{"formula": "Au₈Ca₃Sn₃", "sg": "P1̄, No. 2", "case": "neutral vacancy on the calcium sublattice (V_Ca) (next to 12 Au and 4 Sn), 28-atom simulation cell, with respect to the elemental phases", "xc": "DFT-r2SCAN", "E_form [eV]": 3.06}
{"formula": "Cl₄F₂K₂Ru", "sg": "C2/m, No. 12", "case": "neutral ruthenium self-interstitial (Ruᵢ), 36-atom simulation cell, with respect to the elemental phases", "xc": "DFT-r2SCAN", "E_form [eV]": 2.31}
{"formula": "AlAuCuMn", "sg": "F4̄3m, No. 216", "case": "neutral antisite gold on the manganese sublattice (Au_Mn), 32-atom simulation cell, with respect to the elemental phases", "xc": "DFT-PBEsol", "E_form [eV]": 0.13}
{"formula": "Ba₃Fe₂O₉Sn", "sg": "P4/mmm, No. 123", "case": "neutral vacancy on the barium sublattice (V_Ba) (site 1 of 2), 30-atom simulation cell, with respect to the elemental phases", "xc": "DFT-r2SCAN", "E_form [eV]": 9.24}
{"formula": "ordered Sb₂Se₀.₅Te₂.₅", "sg": "Imm2, No. 44", "case": "neutral vacancy on the antimony sublattice (V_Sb) (site 2 of 4), 30-atom simulation cell, with respect to the elemental phases", "xc": "SevenNet-l3i5 (machine-learned potential)", "E_form [eV]": -0.75}
{"formula": "OY₃Zr", "sg": "Pm3̄m, No. 221", "case": "neutral vacancy on the zirconium sublattice (V_Zr), 40-atom simulation cell, with respect to the elemental phases", "xc": "DFT-r2SCAN", "E_form [eV]": 0.77}
{"formula": "ordered In₀.₂Ga₀.₈P₀.₄Sb₀.₆", "sg": "R3m, No. 160", "case": "neutral phosphorus self-interstitial (Pᵢ), 30-atom simulation cell, with respect to the elemental phases", "xc": "DFT-PBEsol", "E_form [eV]": 2.47}
{"formula": "Ag₄CaLaMg₂", "sg": "R3̄m, No. 166", "case": "neutral antisite magnesium on the lanthanum sublattice (Mg_La), 32-atom simulation cell, with respect to the elemental phases", "xc": "vdW-DF2", "remark": "doubtful: it includes the strain energy of another functional's geometry", "E_form [eV]": 0.18}
{"formula": "ordered Ba₀.₅Ca₀.₅IrN", "sg": "P4̄m2, No. 115", "case": "neutral vacancy on the iridium sublattice (V_Ir), 24-atom simulation cell, with respect to the elemental phases", "xc": "r2SCAN+SOC", "remark": "doubtful: it includes the strain energy of another functional's geometry", "E_form [eV]": 1.25}
{"formula": "AsNi₅Zr", "sg": "P4/mmm, No. 123", "case": "neutral antisite nickel on the zirconium sublattice (Ni_Zr), 28-atom simulation cell, with respect to the elemental phases", "xc": "PET-OMat-S (machine-learned potential)", "E_form [eV]": 2.25}
{"formula": "CaP₄Ru₆", "sg": "P6̄m2, No. 187", "case": "neutral nitrogen at an interstitial site (Nᵢ), 33-atom simulation cell, with respect to the elemental phases", "xc": "LAK", "remark": "doubtful: it includes the strain energy of another functional's geometry", "E_form [eV]": 1.92}
{"formula": "AuBiO₆Sr₂", "sg": "C2/m, No. 12", "case": "neutral bismuth self-interstitial (Biᵢ), 50-atom simulation cell, with respect to the elemental phases", "xc": "SevenNet-0 (machine-learned potential)", "E_form [eV]": 0.47}
{"formula": "Al₂NbO₉Sr₃", "sg": "P3̄m1, No. 164", "case": "neutral antisite niobium on the aluminum sublattice (Nb_Al), 45-atom simulation cell, with respect to the elemental phases", "xc": "PET-OMat-S (machine-learned potential)", "E_form [eV]": -3.30}
{"formula": "In₃Pd₁₂Sb", "sg": "P4/mmm, No. 123", "case": "neutral antisite antimony on the indium sublattice (Sb_In) (site 1 of 2), 32-atom simulation cell, with respect to the elemental phases", "xc": "r2SCAN+SOC", "remark": "doubtful: it includes the strain energy of another functional's geometry", "E_form [eV]": 0.07}
{"formula": "CuGaSe₄Sn", "sg": "I4̄, No. 82", "case": "neutral antisite copper on the gallium sublattice (Cu_Ga), 35-atom simulation cell, with respect to the elemental phases", "xc": "r2SCAN+SOC", "remark": "doubtful: it includes the strain energy of another functional's geometry", "E_form [eV]": 1.81}
{"formula": "Cl₆CsTc", "sg": "R3̄m, No. 166", "case": "neutral vacancy on the technetium sublattice (V_Tc), 32-atom simulation cell, with respect to the elemental phases", "xc": "DFT-r2SCAN", "E_form [eV]": 9.06}
{"formula": "BRh₆Ti₂", "sg": "Fm3̄m, No. 225", "case": "neutral oxygen at an interstitial site (Oᵢ), 36-atom simulation cell, with respect to the elemental phases", "xc": "DFT-r2SCAN", "E_form [eV]": -0.16}
{"formula": "Mo4As3P", "sg": "Pm", "case": "neutral As interstitial, 32-atom cell, from the pure elements", "xc": "DFT-HSE06", "remark": "doubtful: it includes the strain energy of another functional's geometry", "E_form [eV]": 3.65}
{"formula": "AuBiIn", "sg": "P3m1, No. 156", "case": "neutral gold self-interstitial (Auᵢ), 36-atom simulation cell, with respect to the elemental phases", "xc": "MACE-MPA-0 (machine-learned potential)", "E_form [eV]": 0.52}
{"formula": "InMgSc₂", "sg": "Fm3̄m, No. 225", "case": "neutral antisite magnesium on the scandium sublattice (Mg_Sc), 32-atom simulation cell, with respect to the elemental phases", "xc": "DFT-HSE06", "remark": "doubtful: it includes the strain energy of another functional's geometry", "E_form [eV]": 0.52}
{"formula": "MoS₅TeW₂", "sg": "P3m1, No. 156", "case": "neutral vacancy on the sulfur sublattice (V_S) (site 3 of 5), 36-atom simulation cell, with respect to the elemental phases", "xc": "rVV10", "E_form [eV]": 3.47}
{"formula": "AgRh₅Se₈", "sg": "I4̄m2, No. 119", "case": "neutral vacancy on the rhodium sublattice (V_Rh) (4-fold site), 28-atom simulation cell, with respect to the elemental phases", "xc": "DFT-r2SCAN", "E_form [eV]": 0.61}
{"formula": "ordered Cd₀.₂₅Hg₀.₅Zn₀.₂₅Te", "sg": "P4̄2m, No. 111", "case": "neutral antisite mercury on the cadmium sublattice (Hg_Cd), 32-atom simulation cell, with respect to the elemental phases", "xc": "DFT-HSE06", "remark": "doubtful: it includes the strain energy of another functional's geometry", "E_form [eV]": 0.60}
{"formula": "LaCu5", "sg": "F-43m", "case": "neutral Cu vacancy (6-fold site), 24-atom cell, La-rich", "xc": "DFT-HSE06", "remark": "doubtful: it includes the strain energy of another functional's geometry", "E_form [eV]": 0.52}